Computed values

Task: estimate the r2SCAN+rVV10 result for La8InBi5 in I-4.
Answer: principal EFG component V_zz at the In site 0.59 ×10²¹ V/m², indium electric field gradient (EFG) asymmetry parameter 0.00, In quadrupolar coupling constant C_Q (absolute value) 11.1 MHz and highest ν_NQR(In) 1.84 MHz

Task: estimate the r2SCAN result for LaYCuSi3 in Fmmm, no. 69.
Answer: principal EFG component V_zz at the Cu site 0.81 ×10²¹ V/m², copper electric field gradient (EFG) asymmetry parameter 0.56, Cu quadrupolar coupling constant C_Q (absolute value) 4.33 MHz and highest ν_NQR(Cu) 2.27 MHz

Task: estimate the r2SCAN+rVV10 result for C10H18MnN2O8 in P21/c, no. 14.
Answer: principal EFG component V_zz at the N site -7.16 ×10²¹ V/m², nitrogen electric field gradient (EFG) asymmetry parameter 0.10, N quadrupolar coupling constant C_Q (absolute value) 3.54 MHz, highest ν_NQR(N) 2.74 MHz, principal EFG component V_zz at the Mn site -2.25 ×10²¹ V/m² and manganese electric field gradient (EFG) asymmetry parameter 0.43

Task: estimate the r2SCAN+rVV10 result for beta-HfNBr.
Answer: principal EFG component V_zz at the Hf site 10.5 ×10²¹ V/m², hafnium electric field gradient (EFG) asymmetry parameter 0.00, Hf quadrupolar coupling constant C_Q (absolute value) 857 MHz, highest ν_NQR(Hf) 184 MHz, principal EFG component V_zz at the N site -0.94 ×10²¹ V/m² and nitrogen electric field gradient (EFG) asymmetry parameter 0.00

Task: estimate the r2SCAN+rVV10 result for PbY2Br2 in R-3m.
Answer: principal EFG component V_zz at the Pb site -1.54 ×10²¹ V/m², lead electric field gradient (EFG) asymmetry parameter 0.00, principal EFG component V_zz at the Y site 1.75 ×10²¹ V/m², yttrium electric field gradient (EFG) asymmetry parameter 0.00, principal EFG component V_zz at the Br site -4.82 ×10²¹ V/m² and bromine electric field gradient (EFG) asymmetry parameter 0.00

Task: estimate the r2SCAN result for Y4GeCSb in Cmcm, no. 63.
Answer: principal EFG component V_zz at the Sb site -10.1 ×10²¹ V/m², antimony electric field gradient (EFG) asymmetry parameter 0.12, Sb quadrupolar coupling constant C_Q (absolute value) 133 MHz and highest ν_NQR(Sb) 39.6 MHz

Q: What does r2SCAN give for MnCo3Ga2 in P-3m1, no. 164?
A: The principal EFG component V_zz at the Mn site is -0.28 ×10²¹ V/m², the manganese electric field gradient (EFG) asymmetry parameter is 0.00, the Mn quadrupolar coupling constant C_Q (absolute value) is 2.27 MHz and the highest ν_NQR(Mn) is 0.681 MHz.

Q: What does r2SCAN give for Sc5Pt6Al in Immm?
A: The principal EFG component V_zz at the Al site is -0.47 ×10²¹ V/m², the aluminum electric field gradient (EFG) asymmetry parameter is 0.49, the Al quadrupolar coupling constant C_Q (absolute value) is 1.66 MHz and the highest ν_NQR(Al) is 0.478 MHz.

Q: What does r2SCAN give for TiPS in Immm, no. 71?
A: The principal EFG component V_zz at the S site is -0.21 ×10²¹ V/m², the sulfur electric field gradient (EFG) asymmetry parameter is 0.47, the S quadrupolar coupling constant C_Q (absolute value) is 0.346 MHz and the highest ν_NQR(S) is 0.179 MHz.

Task: estimate the r2SCAN result for LaYBiO2 in I4mm, no. 107.
Answer: principal EFG component V_zz at the Bi site -79.1 ×10²¹ V/m², bismuth electric field gradient (EFG) asymmetry parameter 0.00, Bi quadrupolar coupling constant C_Q (absolute value) 807 MHz, highest ν_NQR(Bi) 135 MHz, principal EFG component V_zz at the O site -1.20 ×10²¹ V/m² and oxygen electric field gradient (EFG) asymmetry parameter 0.30

Task: estimate the r2SCAN result for Ca2AgIn in P4/mmm.
Answer: principal EFG component V_zz at the In site 4.78 ×10²¹ V/m², indium electric field gradient (EFG) asymmetry parameter 0.00, In quadrupolar coupling constant C_Q (absolute value) 89.2 MHz and highest ν_NQR(In) 14.9 MHz

Q: What does r2SCAN give for Mg3In2Sn in P4/mmm, no. 123?
A: The principal EFG component V_zz at the In site is -4.57 ×10²¹ V/m², the indium electric field gradient (EFG) asymmetry parameter is 0.00, the In quadrupolar coupling constant C_Q (absolute value) is 85.3 MHz, the highest ν_NQR(In) is 14.2 MHz, the principal EFG component V_zz at the Sn site is -9.45 ×10²¹ V/m² and the tin electric field gradient (EFG) asymmetry parameter is 0.00.

Task: estimate the r2SCAN result for ScRu3Al2 in Cmmm.
Answer: principal EFG component V_zz at the Sc site 1.97 ×10²¹ V/m², scandium electric field gradient (EFG) asymmetry parameter 0.07, Sc quadrupolar coupling constant C_Q (absolute value) 10.5 MHz, highest ν_NQR(Sc) 2.25 MHz, principal EFG component V_zz at the Al site -0.53 ×10²¹ V/m² and aluminum electric field gradient (EFG) asymmetry parameter 0.72

Task: estimate the r2SCAN result for Pd2TiAl in P4/mmm.
Answer: principal EFG component V_zz at the Ti site 0.33 ×10²¹ V/m², titanium electric field gradient (EFG) asymmetry parameter 0.00, Ti quadrupolar coupling constant C_Q (absolute value) 2.00 MHz, highest ν_NQR(Ti) 0.428 MHz and principal EFG component V_zz at the Al site -0.03 ×10²¹ V/m²

Task: estimate the r2SCAN+U result for KLiPuBr5 in C2/c.
Answer: principal EFG component V_zz at the K site 1.92 ×10²¹ V/m², potassium electric field gradient (EFG) asymmetry parameter 0.34, K quadrupolar coupling constant C_Q (absolute value) 2.80 MHz, highest ν_NQR(K) 1.43 MHz, principal EFG component V_zz at the Li site 0.024 ×10²¹ V/m² and lithium electric field gradient (EFG) asymmetry parameter 0.46

Q: What does r2SCAN+U give for Cs2Cu3CrF12 in R-3m, no. 166?
A: The principal EFG component V_zz at the Cs site is -0.39 ×10²¹ V/m², the cesium electric field gradient (EFG) asymmetry parameter is 0.39, the Cs quadrupolar coupling constant C_Q (absolute value) is 0.032 MHz, the highest ν_NQR(Cs) is 0.007 MHz, the principal EFG component V_zz at the Cu site is -21.9 ×10²¹ V/m² and the copper electric field gradient (EFG) asymmetry parameter is 0.02.